Calculated properties

At the r2SCAN+SOC level, Pt2AgZn2 (P4/mbm) shows a formation energy of -0.39 eV per atom. According to PBEsol+D3, LiSrBi (P4/nmm) (remark: doubtful: it includes the strain energy of another functional's geometry) has a formation energy of -0.91 eV per atom. According to vdW-DF3-opt1, La$_{2}$ZnSi (P2$_{1}$/m) (remark: doubtful: it includes the strain energy of another functional's geometry) has a formation energy of -0.52 eV per atom. At the HSE06 level, ScPtGa (P-62m) shows a formation energy of -1.22 eV per atom. At the r2SCAN+SOC level, Ta$_{4}$Mo$_{5}$ (I4/mmm) shows a formation energy of -0.12 eV per atom. According to PET-OMat-S (machine-learned potential), Co$_{3}$Ru$_{3}$Ge$_{2}$Si (P-62m) has a formation energy of -0.12 eV per atom. At the rSCAN level, Ta3Si5C8 (P3m1) shows a formation energy of -0.07 eV per atom. At the WC level, Pt$_{5}$Cu (C2/m) (remark: doubtful: it includes the strain energy of another functional's geometry) shows a formation energy of -0.05 eV per atom.